First-principles data

Compound & Space group & System & Method & Result \\
\hline
trigonal La3CuNi2O9 & No. 165 & - & r2SCAN & shear modulus μ 68 GPa; Young's modulus (Y) 180 GPa \\
orthorhombic TaPdPt2(0 1 0) surface & No. 59 & - & r2SCAN & E_vac − EF 4.98 eV \\
orthorhombic PbP & No. 51 & - & G0W0 from r²SCAN & inelastic lifetime τ of 2 eV electrons in the G0W0 approximation 13.1 fs; G0W0 electron inelastic scattering length at 2 eV 9.4 nm; G0W0 electron inelastic scattering length at 5 eV 1.6 nm; G0W0 quasiparticle lifetime of holes 2 eV below the Fermi level 9.0 fs; hole IMFP at 2 eV (G0W0) 5.0 nm \\
Be3HgPo4 & P-43m & temperature: 300 & Boltzmann equation in PET-MAD, on a structure that the potential relaxed and DFT didn't & MLIP-BTE ⟨κ_lat⟩ at room temperature 4.18 W/(m·K); largest principal value of the lattice thermal conductivity tensor at room temperature (machine learning interatomic potential, phonon BTE) 4.18 W/(m·K); smallest principal value of the MLIP-based BTE lattice thermal conductivity tensor at room temperature 4.18 W/(m·K); κL anisotropy (max/min) at room temperature from the phonon BTE with an ML potential 1.00; orientation-averaged phonon thermal conductivity at room temperature excluding phonon-isotope scattering (BTE with MLIP force constants) 4.19 W/(m·K); mean relative phonon linewidth at room temperature (BTE, machine-learning potential) 1.84 % \\
Ba3Zn7O10 & Cmc21 & - & r2SCAN & mass density 6.23 g/cm^3; energy relative to competing phases 35 meV/atom; cohesive energy Ec 4.22 eV/atom \\
hexagonal Al3BC & No. 185 & - & r2SCAN & absorption length at 30.4 nm (TDDFT) 97.7 nm; absorption length at 58.4 nm (TDDFT) 36.2 nm; reflectivity at 30.4 nm (TDDFT) 0.38 %; reflectivity at 58.4 nm (TDDFT) 8.7 % \\
Sr3Sn4S5 & R-3m & start: r²SCAN & G0W0 from r²SCAN & minimum direct G0W0 band gap (r2SCAN starting point) 0.79 eV; r2SCAN-based G0W0 direct–fundamental gap difference 0.00 eV \\
trigonal CaHf2N3 & No. 164 & - & r2SCAN & net magnetic moment μ 0.00 Bohr magnetons per atom \\
Mg2Ti3Rh2AuIn3 & I-4m2 & - & r2SCAN & bulk elastic modulus 124 GPa \\
hexagonal VGe2(10-10) surface & No. 180 & - & r2SCAN & surface energy 1.33 J/m2 \\
trigonal ordered Ga0.5Al0.5As & No. 156 & - & r²SCAN+rVV10 & heat of formation -0.51 eV/atom \\
W2ReC3 & P-62c & - & r2SCAN & heat of formation -0.10 eV/atom \\